Crystal, Case, Theory, Remark, Result
"C-substituted InP (F-43m, 1.56% C occupancy on the P site, 3.1×10²⁰ cm⁻³)", "periodic dopant array, charge state q = 0, cell fixed to the undoped r2SCAN+rVV10 lattice, no SOC", LAK on r²SCAN geometries, not checked against measurements, "Fermi-surface band velocity as a fraction of the undoped band's, corrected for folding by the dopant superlattice 0.98; spectral weight of the unfolded band at the Fermi surface 98 %; C character of the band at the Fermi surface 2.1 %; pre-doping band weight on the replaced atom at E_F 1.2 %"
2H-WS2 (P63/mmc) with a substitutional Cl_S density of 7.7×10²⁰ cm⁻³ (2.08% of the S sublattice), "ordered uncharged dopants in a bulk layered crystal, r2SCAN+rVV10-optimized lattice of the undoped material, spin-orbit effects ignored", r²SCAN on r²SCAN+rVV10 geometries, not checked against measurements; the band is ill-defined at some k-points, "Fermi-surface band velocity as a fraction of the undoped band's, corrected for folding by the dopant superlattice 0.98; spectral weight of the unfolded band at the Fermi surface 85 %; Cl character of the band at the Fermi surface 1.4 %; pre-doping band weight on the replaced atom at E_F 0.5 %"
2H-MoSe2 (P63/mmc) with a substitutional Ta_Mo density of 5.0×10²⁰ cm⁻³ (3.12% of the Mo sublattice), "ordered uncharged dopants in a bulk layered crystal, r2SCAN+rVV10-optimized lattice of the undoped material, spin-orbit effects ignored", TASK on r²SCAN+rVV10 geometries, not checked against measurements, "Fermi-surface band velocity as a fraction of the undoped band's, corrected for folding by the dopant superlattice 0.96; spectral weight of the unfolded band at the Fermi surface 74 %; Ta character of the band at the Fermi surface 5.7 %; pre-doping band weight on the replaced atom at E_F 2.2 %"
"Si-substituted GaAs (F-43m, 3.12% Si occupancy on the Ga site, 6.9×10²⁰ cm⁻³)", "non-SOC calculation, ordered array of neutral impurities, host at its undoped r2SCAN lattice constants", TASK on r²SCAN geometries, not checked against measurements, "Fermi-surface band velocity as a fraction of the undoped band's, corrected for folding by the dopant superlattice 0.99; spectral weight of the unfolded band at the Fermi surface 83 %; Si character of the band at the Fermi surface 6.3 %; pre-doping band weight on the replaced atom at E_F 1.9 %"
"Bi-substituted SiGe (F-43m, 3.12% Bi occupancy on the Si site, 7.3×10²⁰ cm⁻³)", "atomically ordered alloy, neutral dopants on a regular lattice, r2SCAN cell of the dopant-free crystal, SOC off", HSE06 on r²SCAN geometries, "not checked against measurements; the mass is rough, as the band is strongly mixed", "Fermi-surface band velocity as a fraction of the undoped band's, corrected for folding by the dopant superlattice 0.95"
"Te-substituted GaAs (F-43m, 3.7% Te occupancy on the As site, 8.1×10²⁰ cm⁻³)", "non-SOC calculation, ordered array of neutral impurities, host at its undoped r2SCAN lattice constants", HSE06 on r²SCAN geometries, not checked against measurements, "Fermi-surface band velocity as a fraction of the undoped band's, corrected for folding by the dopant superlattice 1.01; spectral weight of the unfolded band at the Fermi surface 98 %; Te character of the band at the Fermi surface 2.7 %; pre-doping band weight on the replaced atom at E_F 1.4 %"
"4H-SiC:N (P63mc, [N] = 1.3×10²¹ cm⁻³, 2.78% of C sites)", "neutral impurity under periodic boundary conditions, hexagonal-layer site surrounded by 4 Si, site-symmetry group 3m, cell held at the undoped r2SCAN lattice, without spin-orbit coupling", LAK on r²SCAN geometries, "not checked against measurements; another form is close in energy, and other methods may prefer it", "Fermi-surface band velocity as a fraction of the undoped band's, corrected for folding by the dopant superlattice 0.96; spectral weight of the unfolded band at the Fermi surface 91 %; N character of the band at the Fermi surface 2.5 %; pre-doping band weight on the replaced atom at E_F 0.7 %"
c-Ge (Fd-3m) containing 1.4×10²¹ Tl atoms per cm³ on lattice sites (3.12 at.%), "periodic neutral impurities, r2SCAN lattice of the undoped host, spin-orbit coupling neglected, conduction band minimum taken at the L point", LAK on r²SCAN geometries, not checked against measurements, "Fermi-surface band velocity as a fraction of the undoped band's, corrected for folding by the dopant superlattice 1; spectral weight of the unfolded band at the Fermi surface 71 %; Tl character of the band at the Fermi surface 9.2 %; pre-doping band weight on the replaced atom at E_F 3.1 %"
"Zr-doped InGaZnO4 (R3m, 25% of Zn sites substituted, 3.1×10²¹ cm⁻³)", "layered Ga/Zn ordering, periodically repeated neutral impurities, r2SCAN lattice of the pure host crystal, spin-orbit coupling not included", DFT-r2SCAN, not checked against measurements, "Fermi-surface band velocity as a fraction of the undoped band's, corrected for folding by the dopant superlattice 0.95; spectral weight of the unfolded band at the Fermi surface 86 %; Zr character of the band at the Fermi surface 4.7 %; pre-doping band weight on the replaced atom at E_F 1.9 %"
N-substituted 3C-SiC (F-43m) at a doping level of 3.0×10²¹ atoms/cm³ (6.25% of C lattice positions), "non-SOC calculation, ordered array of neutral impurities, host at its undoped r2SCAN lattice constants", HSE06 on r²SCAN geometries, not checked against measurements, "Fermi-surface band velocity as a fraction of the undoped band's, corrected for folding by the dopant superlattice 1.04; spectral weight of the unfolded band at the Fermi surface 95 %; N character of the band at the Fermi surface 3.4 %; pre-doping band weight on the replaced atom at E_F 1.5 %"
InAs (F-43m) with Sn on 6.25% of the In sites (1.1×10²¹ cm⁻³), "periodic array of neutral dopants, at the undoped r2SCAN+rVV10 lattice, no spin-orbit coupling", DFT-r2SCAN, not checked against measurements, "Fermi-surface band velocity as a fraction of the undoped band's, corrected for folding by the dopant superlattice 0.96; spectral weight of the unfolded band at the Fermi surface 72 %; Sn character of the band at the Fermi surface 12 %; pre-doping band weight on the replaced atom at E_F 3.4 %"
"P-substituted SiGe (F-43m, 0.926% P occupancy on the Si site, 2.2×10²⁰ cm⁻³)", "atomically ordered alloy, neutral dopants on a regular lattice, r2SCAN cell of the dopant-free crystal, SOC off", DFT-r2SCAN, not checked against measurements, "Fermi-surface band velocity as a fraction of the undoped band's, corrected for folding by the dopant superlattice 0.97; spectral weight of the unfolded band at the Fermi surface 89 %; P character of the band at the Fermi surface 3.3 %; pre-doping band weight on the replaced atom at E_F 0.4 %"
Ge (Fd-3m) with P on 3.12% of the Ge sites (1.4×10²¹ cm⁻³), "periodic array of neutral dopants, at the undoped r2SCAN lattice, no spin-orbit coupling, conduction band edge taken at L", DFT-r2SCAN, not checked against measurements, "Fermi-surface band velocity as a fraction of the undoped band's, corrected for folding by the dopant superlattice 0.98; spectral weight of the unfolded band at the Fermi surface 89 %; P character of the band at the Fermi surface 7.7 %; pre-doping band weight on the replaced atom at E_F 3.1 %"
Si3Ge (P-4m2) with As on 3.12% of the Ge sites (3.8×10²⁰ cm⁻³), "ordered alloy, periodic array of neutral dopants, at the undoped r2SCAN lattice, no spin-orbit coupling", DFT-r2SCAN, not checked against measurements, "Fermi-surface band velocity as a fraction of the undoped band's, corrected for folding by the dopant superlattice 1.01; spectral weight of the unfolded band at the Fermi surface 90 %; As character of the band at the Fermi surface 5.0 %; pre-doping band weight on the replaced atom at E_F 1.3 %"
"4H-SiC:Sn (P63mc, 1.56% of Si sites, [Sn] = 7.6×10²⁰ cm⁻³)", "neutral impurity under periodic boundary conditions, hexagonal-layer site surrounded by 4 C, site-symmetry group 3m, cell held at the undoped r2SCAN lattice, without spin-orbit coupling", DFT-r2SCAN, "not checked against measurements; another form is close in energy, and other methods may prefer it", "conduction electron group velocity as a fraction of the undoped band's at the filling level for one electron per dopant atom, corrected for folding by the dopant superlattice 1; spectral weight of the unfolded conduction band at the level corresponding to one electron per dopant 98 %; site-projected CB weight on Sn (at the filling level for 1 electron/dopant) 1.6 %; pre-doping CB weight on the replaced atom at E_F for 1 e⁻ per dopant 1.2 %"
2H-MoS2 (P63/mmc) with As on 2.08% of the S sites (7.7×10²⁰ cm⁻³), "bulk layered crystal, periodic array of neutral dopants, at the undoped r2SCAN+rVV10 lattice, no spin-orbit coupling", TASK on r²SCAN+rVV10 geometries, not checked against measurements, "Fermi-surface band velocity as a fraction of the undoped band's, corrected for folding by the dopant superlattice 0.97; spectral weight of the unfolded band at the Fermi surface 90 %; As character of the band at the Fermi surface 3.4 %; pre-doping band weight on the replaced atom at E_F 0.7 %"
C2/m β-Ga2O3 with 8.33% B-for-Ga substitution (3.2×10²¹ dopants per cm³), "charge-neutral periodic doping, site bonded to 4 oxygen atoms, cell fixed to the undoped r2SCAN lattice, no spin-orbit interaction", HSE06 on r²SCAN geometries, not checked against measurements, "conduction electron group velocity as a fraction of the undoped band's at the filling level for one electron per dopant atom, corrected for folding by the dopant superlattice 0.97; spectral weight of the unfolded conduction band at the level corresponding to one electron per dopant 89 %; site-projected CB weight on B (at the filling level for 1 electron/dopant) 1.0 %; pre-doping CB weight on the replaced atom at E_F for 1 e⁻ per dopant 3.6 %"
"C-substituted SiGe (F-43m, 3.12% C occupancy on the Si site, 7.3×10²⁰ cm⁻³)", "atomically ordered alloy, neutral dopants on a regular lattice, r2SCAN cell of the dopant-free crystal, SOC off", HSE06 on r²SCAN geometries, not checked against measurements, "conduction electron group velocity as a fraction of the undoped band's at the filling level for one electron per dopant atom, corrected for folding by the dopant superlattice 0.92; spectral weight of the unfolded conduction band at the level corresponding to one electron per dopant 74 %; site-projected CB weight on C (at the filling level for 1 electron/dopant) 4.8 %; pre-doping CB weight on the replaced atom at E_F for 1 e⁻ per dopant 1.5 %"
4H-SiC (P63mc) with Al on 6.25% of the Si sites (3.0×10²¹ cm⁻³), "periodic array of neutral dopants, site beside 4 C (hexagonal), at the undoped r2SCAN lattice, site symmetry 3m, no spin-orbit coupling", TASK on r²SCAN geometries, "not checked against measurements; another form is close in energy, and other methods may prefer it; the mass is rough, as the band is strongly mixed", "Fermi-surface band velocity as a fraction of the undoped band's, corrected for folding by the dopant superlattice 0.81"
"ZnO:Lu (P63mc, [Lu] = 2.6×10²¹ cm⁻³, 6.25% of Zn sites)", "non-SOC calculation, ordered array of neutral impurities, host at its undoped r2SCAN lattice constants", DFT-r2SCAN, not checked against measurements, "Fermi-surface band velocity as a fraction of the undoped band's, corrected for folding by the dopant superlattice 1; spectral weight of the unfolded band at the Fermi surface 97 %; Lu character of the band at the Fermi surface 2.9 %; pre-doping band weight on the replaced atom at E_F 2.6 %"
"Sb-doped InGaZnO4 (R3m, 25% of In sites substituted, 3.1×10²¹ cm⁻³)", "layered Ga/Zn ordering, periodically repeated neutral impurities, r2SCAN lattice of the pure host crystal, spin-orbit coupling not included", LAK on r²SCAN geometries, not checked against measurements, "conduction electron group velocity as a fraction of the undoped band's at the filling level for one electron per dopant atom, corrected for folding by the dopant superlattice 0.92; spectral weight of the unfolded conduction band at the level corresponding to one electron per dopant 72 %; site-projected CB weight on Sb (at the filling level for 1 electron/dopant) 7.8 %; pre-doping CB weight on the replaced atom at E_F for 1 e⁻ per dopant 5.9 %"
F-43m phase of InP with Ge-for-P substitution at 6.25% of the P positions (doping level 1.2×10²¹ cm⁻³), "periodic dopant array, charge state q = 0, cell fixed to the undoped r2SCAN+rVV10 lattice, no SOC", HSE06 on r²SCAN geometries, "not checked against measurements; the mass is rough, as the band is strongly mixed", "Fermi-surface band velocity as a fraction of the undoped band's, corrected for folding by the dopant superlattice 1.05"
Ge (Fd-3m) doped with 0.781 at.% substitutional Ga (3.4×10²⁰ cm⁻³), "periodic neutral impurities, r2SCAN lattice of the undoped host, spin-orbit coupling neglected, conduction band minimum taken at the L point", DFT-r2SCAN, not checked against measurements, "Fermi-surface band velocity as a fraction of the undoped band's, corrected for folding by the dopant superlattice 0.99; spectral weight of the unfolded band at the Fermi surface 97 %; Ga character of the band at the Fermi surface 1.6 %; pre-doping band weight on the replaced atom at E_F 0.8 %"
F-43m phase of GaAs with Zn-for-Ga substitution at 6.25% of the Ga positions (doping level 1.4×10²¹ cm⁻³), "non-SOC calculation, ordered array of neutral impurities, host at its undoped r2SCAN lattice constants", DFT-r2SCAN, not checked against measurements, "Fermi-surface band velocity as a fraction of the undoped band's, corrected for folding by the dopant superlattice 0.99; spectral weight of the unfolded band at the Fermi surface 89 %; Zn character of the band at the Fermi surface 4.2 %; pre-doping band weight on the replaced atom at E_F 1.8 %"